{"formula": "WMoSeSTe2", "sg": "P3m1", "case": "2 + 2 superlattice", "xc": "rev-vdW-DF2", "volume per atom [Å³/atom]": 22.0}
{"formula": "ordered AlSb0.25As0.75", "sg": "P3m1", "xc": "DFT (PBEsol)", "elastic tensor component C33 [GPa]": 136.5, "elastic tensor component C44 [GPa]": 27.70, "highest zone-center phonon frequency of the computed cell [1/cm]": 373.6, "isotropic Poisson ratio (VRH)": 0.277, "empirical Vickers hardness estimate [GPa]": 5.226, "polycrystalline longitudinal sound velocity [km s⁻¹]": 5.391}